Computed values

| formula | space group | case | functional | result |
|---|---|---|---|---|
| PdPtFe6 | Fm-3m | under uniaxial strain of +0.5% in the [001] direction | PBEsol+DMFT | largest paramagnetic-state d-shell local moment at long times 2.042 μB; largest equal-time local magnetic moment of any d shell 2.517 μB |
| 1T-vanadium ditelluride | P-3m1 | +3% (0001) biaxial strain | PBEsol+DMFT | largest paramagnetic-state d-shell local moment at long times 1.158 μB; largest equal-time local magnetic moment of any d shell 2.185 μB; mass enhancement factor 2.158 |
| Mn2VGe | P4/mmm | +2.4% (100) biaxial strain | PBEsol+DMFT | largest paramagnetic-state d-shell local moment at long times 0.611 μB; largest equal-time local magnetic moment of any d shell 2.014 μB; mass enhancement factor 1.718 |
| Ti4Mn3Ru | Pmmm | -1.6% biaxial strain in the (001) plane | PBEsol+DMFT | largest paramagnetic-state d-shell local moment at long times 0.453 μB; largest equal-time local magnetic moment of any d shell 1.965 μB; mass enhancement factor 1.377 |
| W2VTe4Se2 | P3m1 | - | PBEsol+DMFT | largest paramagnetic-state d-shell local moment at long times 0.738 μB; largest equal-time local magnetic moment of any d shell 1.915 μB; mass enhancement factor 1.630 |
| Ni2SSe2 | R-3m | pressurized to 1.5 GPa | PBEsol+DMFT | largest paramagnetic-state d-shell local moment at long times 0.146 μB; largest equal-time local magnetic moment of any d shell 1.092 μB; mass enhancement factor 1.296 |
| CuAg3Co3Rh | P-4m2 | -0.75% (110) biaxial strain | PBEsol+DMFT | largest paramagnetic-state d-shell local moment at long times 1.687 μB; largest equal-time local magnetic moment of any d shell 1.885 μB |
| Ni3Co | I4/mmm | - | PBEsol+DMFT | largest paramagnetic-state d-shell local moment at long times 1.266 μB; largest equal-time local magnetic moment of any d shell 1.743 μB; mass enhancement factor 2.582 |
| RuLaGe | P4/nmm | - | PBEsol+DMFT | largest paramagnetic-state d-shell local moment at long times 0.074 μB; largest equal-time local magnetic moment of any d shell 1.483 μB; mass enhancement factor 1.056 |
| Pd7Mn | Cmmm | - | PBEsol+DMFT | largest paramagnetic-state d-shell local moment at long times 4.123 μB; largest equal-time local magnetic moment of any d shell 4.199 μB |
| Ni2Ir7 | P-31m | - | PBEsol+DMFT | largest paramagnetic-state d-shell local moment at long times 0.147 μB; largest equal-time local magnetic moment of any d shell 1.071 μB; mass enhancement factor 1.158 |
| Pt6Co5Mo | Immm | pressurized to 4 GPa | PBEsol+DMFT | largest paramagnetic-state d-shell local moment at long times 1.436 μB; largest equal-time local magnetic moment of any d shell 1.824 μB; mass enhancement factor 2.538 |
| Fe6ZnGe | P4/mmm | - | PBEsol+DMFT | largest paramagnetic-state d-shell local moment at long times 1.871 μB; largest equal-time local magnetic moment of any d shell 2.358 μB |
| α-MoB2 | P6/mmm | - | PBEsol+DMFT | largest paramagnetic-state d-shell local moment at long times 0.148 μB; largest equal-time local magnetic moment of any d shell 1.745 μB; mass enhancement factor 1.134 |
| IrCo2Cu2Al | Imm2 | at 12 GPa | PBEsol+DMFT | largest paramagnetic-state d-shell local moment at long times 0.822 μB; largest equal-time local magnetic moment of any d shell 1.556 μB; mass enhancement factor 2.202 |
| Ir3Co4Rh | P4mm | at 6 GPa | PBEsol+DMFT | largest paramagnetic-state d-shell local moment at long times 1.202 μB; largest equal-time local magnetic moment of any d shell 1.727 μB; mass enhancement factor 2.387 |
| Ni6PdCr | P4/mmm | - | PBEsol+DMFT | largest paramagnetic-state d-shell local moment at long times 1.408 μB; largest equal-time local magnetic moment of any d shell 2.501 μB; mass enhancement factor 1.969 |
| CrZr6As2 | P-62m | pressurized to 10 GPa | PBEsol+DMFT | largest paramagnetic-state d-shell local moment at long times 0.257 μB; largest equal-time local magnetic moment of any d shell 1.985 μB; mass enhancement factor 1.053 |
| FeGe2F6 | P-1 | - | PBEsol+DMFT | largest paramagnetic-state d-shell local moment at long times 3.914 μB; largest equal-time local magnetic moment of any d shell 3.925 μB |
| YCoAlGa | Cmc21 | - | PBEsol+DMFT | largest paramagnetic-state d-shell local moment at long times 0.159 μB; largest equal-time local magnetic moment of any d shell 1.386 μB; mass enhancement factor 1.179 |
| NiIr8 | I4/mmm | pressurized to 5 GPa | PBEsol+DMFT | largest paramagnetic-state d-shell local moment at long times 0.117 μB; largest equal-time local magnetic moment of any d shell 1.068 μB; mass enhancement factor 1.058 |
| L12 TiCo3 | Pm-3m | +1.5% uniaxial strain along [111] | PBEsol+DMFT | largest paramagnetic-state d-shell local moment at long times 0.343 μB; largest equal-time local magnetic moment of any d shell 1.617 μB; mass enhancement factor 1.663 |
| VSrB4 | P6/mmm | - | PBEsol+DMFT | largest paramagnetic-state d-shell local moment at long times 0.163 μB; largest equal-time local magnetic moment of any d shell 1.772 μB; mass enhancement factor 1.112 |
| VTi2Si2 | P4/mbm | - | PBEsol+DMFT | largest paramagnetic-state d-shell local moment at long times 0.316 μB; largest equal-time local magnetic moment of any d shell 1.945 μB; mass enhancement factor 1.268 |
| CsRuO3 | R-3m | - | PBEsol+DMFT | largest paramagnetic-state d-shell local moment at long times 0.266 μB; largest equal-time local magnetic moment of any d shell 1.617 μB; mass enhancement factor 1.256 |
| CuClI | P-1 | under uniaxial strain of +1.5% in the [100] direction | PBEsol+DMFT | largest paramagnetic-state d-shell local moment at long times 0.015 μB; largest equal-time local magnetic moment of any d shell 0.303 μB; mass enhancement factor 1.003 |
| Nb2S2SeTe | Pm | - | PBEsol+DMFT | largest paramagnetic-state d-shell local moment at long times 0.243 μB; largest equal-time local magnetic moment of any d shell 1.709 μB; mass enhancement factor 1.139 |
| AlMoCo10 | R-3 | - | PBEsol+DMFT | largest paramagnetic-state d-shell local moment at long times 0.591 μB; largest equal-time local magnetic moment of any d shell 1.756 μB; mass enhancement factor 1.746 |
| W2MoSiC4 | P3m1 | P3m1 order with 10% unlike pairs | PBEsol+DMFT | largest paramagnetic-state d-shell local moment at long times 0.289 μB; largest equal-time local magnetic moment of any d shell 1.762 μB; mass enhancement factor 1.086 |
| Co5Ti | Cm | - | PBEsol+DMFT | largest paramagnetic-state d-shell local moment at long times 0.500 μB; largest equal-time local magnetic moment of any d shell 1.627 μB; mass enhancement factor 1.754 |
| G-phase Al12Mn | - | pressurized to 20 GPa | PBEsol+DMFT | largest paramagnetic-state d-shell local moment at long times 0.099 μB; largest equal-time local magnetic moment of any d shell 1.822 μB; mass enhancement factor 1.056 |
| MoV2Se6 | P-6m2 | under uniaxial strain of +2% in the [11-20] direction | PBEsol+DMFT | largest paramagnetic-state d-shell local moment at long times 0.605 μB; largest equal-time local magnetic moment of any d shell 1.869 μB; mass enhancement factor 1.637 |